SiCl4 adsorbed on Ni(111) by rev-vdW-DF2 → r_max(Cl–Si), adsorbate-internal bonds 2.04 Å